First-principles data

Calculations on CsNiCuH6 in P312 with r2SCAN yield a mean electron mass of 0.53 electron masses.